GeH2(SiH3)-H + H2SO5 reaction (aqueous Ge-H oxidation, cluster model of SiGe), +3 explicit H2O, [preassociated etchant] = 1 M, one-step oxidation by ωB97M-V/SMD//B3LYP-D4 (remark: this method missed its lab check; probably too high, as this functional overestimates saddles with a long O-O bond) -> electronic energy of the transition state relative to the separated reactants (Ge-O forms, H-O forms, Ge-H breaks, O-O breaks and H transfer) 89.0 kJ/mol
anatase TiO2 co-doped with 3 V and 1 Li on Ti sites per 16 formula units, most stable configuration found, fully relaxed cell, P1 symmetry by r2SCAN+rVV10 (remark: not checked against measurements) -> mean bond length of Ti 1.941 Å, shortest bond of Ti 1.805 Å, effective coordination number of Ti 5.8, largest displacement of Ti from its ideal site 0.14 Å, mean bond length of V 1.785 Å, shortest bond of V 1.621 Å
hydroxylated monoclinic ZrO2(-111) slab carrying 4.5 bridging OH groups per square nanometer, band of the Zr-O stretch of O bonded to Hf and Zr (mixed with the symmetric Hf-O stretch of O bonded to Hf and Zr; the higher in wavenumber of 2 such; one mode per cell) at the reacting site after the step O-H* + O-HfCl3* → (O)2HfCl2* + HCl (earlier: HfCl4 binds at O-H and loses Cl as HCl), 1.3 nm² supercell by rev-vdW-DF2 (remark: the product may have lower forms) -> mean length of the stretching bonds 1.949 Å
α-alumina (R-3c), pair made of a lanthanum substitutional on aluminum and a vacant oxygen site (LaAl–VO), M_tot = 0 μ_B at q = +2, M_tot = 1 μ_B at q = +1, metastable state at q = +1 by r2SCAN meta-GGA (remark: such barriers missed their lab check, and real ones can be far lower) -> classical capture barrier from the configuration-coordinate curves (electron capture at charge +2) 0.96 eV, Marcus capture barrier (electron capture at charge +2) 0.83 eV, classical capture barrier from the configuration-coordinate curves (hole capture at charge +1) 0.88 eV, Marcus capture barrier (hole capture at charge +1) 0.80 eV
β-silicon nitride (P6_3/m), pair made of a magnesium substitutional on silicon and a silicon-on-nitrogen antisite (MgSi–SiN), charge -2, spin 1/2, on the N site with 3 Si at a mean 1.74 Å, about Cs symmetry, nucleus: Si with 4 N at 1.75 to 1.76 Å, 2.83 Å from the atom with the most spin by r2SCAN on HSE06 geometries -> net spin on the atom (in its Voronoi cell) 0.028 electrons
shorted MFM stack of HfN(110)/o-Hf0.5Zr0.5O2(001) (Pca21)/HfN(110), d = 8 cation planes, ordered cation sublattice, B1-phase HfN strained to be commensurate with the film, one domain, abrupt junctions, P referred to the cubic fluorite parent phase by LDA on r2SCAN+rVV10 geometries (remark: the same calculation in HSE06 missed its lab check; the electrode is strained by up to 5.1%; a band edge may be pinned at the Fermi level; electrons in the film probably pin an interface's barrier) -> electron barrier (interface that the polarization points away from) 0.70 eV, electron barrier (interface that the polarization points toward) 0.20 eV, hole barrier (interface that the polarization points away from) 3.25 eV, hole barrier (interface that the polarization points toward) 3.76 eV
Si(100)-(2×1), with one H on each dimer atom, etch step (*Si)2(*SiH)Si• + CF4(g) → (*Si)2(*SiH)SiF + CF3(g) (the dangling bond taking F from CF4), 1.18 nm² cell by transition-state theory on RPBE//r2SCAN+rVV10 (remark: r2SCAN+rVV10 missed its lab check on barriers; semilocal DFT tends to lower or remove radicals' barriers) -> log10 of the rate of crossing the barrier in s⁻¹ (from the gas at 1 Torr, per free site, 25 °C) -16.8, log10 of the rate of crossing the barrier in s⁻¹ (from the gas at 1 Torr, per free site, 250 °C) -8.1, log10 of the rate of crossing the barrier in s⁻¹ (from the gas at 1 Torr, per free site, 600 °C) -3.2
GaN (gallium nitride), pair made of a scandium substitutional on gallium and a vacant gallium site (ScGa–VGa), lowest-energy configuration for each charge state by HSE06 hybrid DFT (remark: not checked against measurements) -> relaxation volume (charge -2, Fermi level at the valence band top) 8.8 Å³, relaxation volume (charge -2, Fermi level at the conduction band bottom) -3.4 Å³, slope of the formation energy with tensile biaxial strain in the (001) plane (charge -2, Fermi level at the valence band top) -199 meV/%, slope of the formation energy with tensile strain under uniaxial stress along [100] (charge -2, Fermi level at the valence band top, minimum over orientations) -81 meV/%, slope of the formation energy with tensile strain under uniaxial stress along [100] (charge -2, Fermi level at the valence band top, maximum over orientations) -59 meV/%
the reaction AlH(CH3)2* → AlH(CH3)* + CH3* on Al/Ni-terminated NiAl(110) precovered with 2.4 (Cp) per nm², 1.64 nm² cell by harmonic transition-state theory on r2SCAN+rVV10//rev-vdW-DF2 (remark: the same calculation in rev-vdW-DF2 missed its lab check on clean surfaces' barriers; the layer rearranges into a higher form than its reference, and a lower one may exist; the search may have missed a lower arrangement of the layer) -> log10 of the forward rate constant in s⁻¹ (200 °C) 6.1, log10 of the forward rate constant in s⁻¹ (300 °C) 7.3, log10 of the forward rate constant in s⁻¹ (400 °C) 8.1
wurtzite Zn0.67Mg0.33O with Si on 2.08% of the cation sites and compensating vacancies on 2.08% of the cation sites, stress-free, one quasi-random Zn30Mg16SiO48 cell, single domain by GGA-PBEsol (remark: the same calculation in r2SCAN+rVV10 missed its lab check) -> piezoelectric constant d33 16.1 pm/V, piezoelectric constant d31 -7.6 pm/V, piezoelectric constant d15 -11.8 pm/V, piezoelectric constant d33,f of a clamped film (along c) 8.08 pm/V
clean (111) surface of bixbyite Y2O3, ligand transfer O* + SO2Cl2 → O-SO2Cl* + Cl*, which hands Cl to a top Y atom (originally bonded to 5 O), surface unit cell of 1.94 nm² by RPBE//r2SCAN+rVV10 (remark: not checked against measurements) -> adsorption energy before reaction (negative if bound) 0.13 eV, reaction energy (from the separated reactants to the product) -0.84 eV
the aqueous cleavage of the Si-Ge bond of SiH(OH)2-GeH3 (a cluster model of SiGe) by acid hydrolysis with H3O⁺, 3 further explicit waters, etchant at 1 mol/L, direct path with no adduct by ωB97M-V/C-PCM//B3LYP-D4 (remark: this method missed its lab check; probably too high, as the hydronium must stay beside the bond) -> Gibbs energy of the reactant complex relative to the separated reactants (25 °C) 36.9 kJ/mol, Gibbs energy of the first transition state relative to the separated reactants (Si-O forms, Si-Ge breaks and H transfer, 25 °C) 138.5 kJ/mol, Gibbs energy of the intermediate relative to the separated reactants (with the bond broken and a new group on the center, 25 °C) 114.5 kJ/mol, Gibbs energy of the second transition state relative to the separated reactants (2 H transfers, 25 °C) 111.8 kJ/mol, Gibbs energy of the product complex relative to the separated reactants (25 °C) -45.7 kJ/mol
shorted FeCAP made of (001)-oriented Pca21 Hf0.5Zr0.5O2 and W(110) electrodes, film of 8 cation layers, cation-ordered alloy, lattice-matched bcc W, sharp interfaces and one domain, cubic fluorite as the P = 0 reference, first metal plane of the top electrode made of Nb, P up, toward the top interface by RPBE on r2SCAN+rVV10 geometries (remark: not checked against measurements) -> shift of the top interface's electron barrier from the unmodified interface's -0.76 eV
oxygen interstitial defect in amorphous In-Ga-Zn oxide of metal composition In:Ga:Zn = 1:2:1, at a site where it rests at charge 0 as a peroxide ion, with O bonded to Ga at 1.93 Å, Zn at 1.99 Å, and O bonded to Ga at 1.84 Å by HISS (remark: a learned potential made the glass; not checked against measurements, and a related check on crystals missed; a single hole may be bound too weakly; one site in one model) -> effective correlation energy U -0.85 eV
bare (110) surface of GaAs, etch step PF3(g) → F (on 1 Ga) + PF2 (on 1 As) (PF3 breaking its P-F bond), 1.35 nm² supercell by r2SCAN+rVV10 (remark: its k-points omit Γ, so the gap may be too wide) -> highest occupied level of the slab (before the step, relative to vacuum) -5.54 eV, lowest unoccupied level of the slab (before the step, relative to vacuum) -3.86 eV
m-phase Hf0.5Zr0.5O2 (P21/c) containing scandium at 3.12% and phosphorus at 3.12% of all cations, zero pressure, one Hf15Zr15ScPO64 SQS by r2SCAN+rVV10 -> mean Bader charge of P 3.85 e
hydroxylated α-cristobalite SiO2(101) (single silanols, 4.9 OH/nm²), band of the Hf-N stretch of N bonded to two C and Hf (mixed with the rock of CH3 bonded to N; symmetric N-C stretch of CH3 bonded to N; the higher in wavenumber of 2 such; one mode per cell) at the reacting site before the step O-Hf(C5H5)(NMe2)2* → O-HfH(C5H5)(NMe2)* + MeN=CH2 (earlier: HfCp(NMe2)3 binds at O-H and loses NMe2 as HNMe2), 1.6 nm² supercell by GGA-PBEsol -> mean length of the stretching bonds 2.006 Å
tetragonal Al3Ti (titanium trialuminide) (I4/mmm), pair made of an oxygen interstitial and a vacant aluminum site (O_i–Vac_Al), vacancy on the 2b Al site, in a hole beside the vacant site, D022 structure by GGA-PBEsol (remark: not checked against measurements) -> formation energy relative to that of O's most stable site (extreme Al-rich limit, where a native defect costs no energy) 1.74 eV, formation energy relative to that of O's most stable site (extreme Ti-rich limit, where a native defect costs no energy) 0.77 eV, formation energy relative to that of O's most stable site (chemical potentials midway between their two extremes) 1.08 eV
slab model of the orthorhombic Pca21 HfO2 (100) surface (free-standing, 6 cation layers), bulk P along [001], NH3 surface density of 2 per 25 Å² on each of the two faces by r2SCAN+rVV10 (remark: not checked against measurements; it may have no barrier to the lower form; only metastable) -> change from the bulk in the spacing between cation layers 1 and 2 (counted from the surface, mean of both faces) 4.4 %, change from the bulk in the spacing between cation layers 2 and 3 (counted from the surface, mean of both faces) 1.3 %, change from the bulk in the spacing between cation layers 3 and 4 (counted from the surface, mean of both faces) 0.7 %
orthorhombic ZrSi2 (zirconium disilicide) (Cmcm), freestanding NW (wire axis ∥ [100], D = 0.83 nm), 12-atom Zr4Si8 repeat unit by PBEsol on rescaled r2SCAN geometries (remark: not checked against measurements; partly reconstructed from the ideal cut) -> excess energy over the bulk crystal (0 K) 0.991 eV/atom, excess energy per nominal surface area (0 K) 2.01 J/m²
amorphous In-Zn-O with In:Zn = 1:1, O atom (bonded to 2 In and 2 Zn; 3.12 Å from the defect) at interstitial H (charge -1; as a hydroxyl; nearest metals In at 2.2 Å, Zn at 2.3 Å, Zn at 2.3 Å, Zn at 2.5 Å and Zn at 2.8 Å) by r2SCAN meta-GGA (remark: such values missed their lab check; a learned potential made the glass; it may ionize in a larger cell; metals trap two of the electrons, and in HSE06 such forms are almost never as stable as charge +1) -> quadrupole coupling C_Q of ¹⁷O 3.73 MHz, field-gradient asymmetry η 0.66
C2H5 on RuAl(110) with mixed Al/Ru termination, 1.01 nm² surface supercell by rev-vdW-DF2 -> work function (1.0 per nm²) 4.29 eV, mean Bader charge per adsorbate (1.0 per nm²) -0.36 e, work function (2.0 per nm²) 3.76 eV, mean Bader charge per adsorbate (2.0 per nm²) -0.41 e, work function (3.0 per nm²) 3.36 eV, mean Bader charge per adsorbate (3.0 per nm²) -0.42 e
InP (indium phosphide), arsenic substitutional on indium (AsIn), charge +1, spin 1/2, about Td symmetry, nucleus: In with 4 P at 2.55 to 2.56 Å, 4.93 Å from the atom with the most spin, mean of 6 alike by PBEsol on HSE06 geometries -> net spin on the atom (in its Voronoi cell) 0.000 electrons
pristine Rh(111), band of the Si-H stretch of SiH bonded to three Rh (one mode per cell) at the reacting site before the step SiH3* → SiH2* + H* (earlier: SiH4 dissociates at its bond to H), 1.0 nm² supercell by r2SCAN+rVV10 (remark: two H had left the Si atom beforehand, which the equation doesn't show) -> mean length of the stretching bonds 1.490 Å, Cartesian force constant between the bond's two atoms (along the bond) 16.5 eV/Å²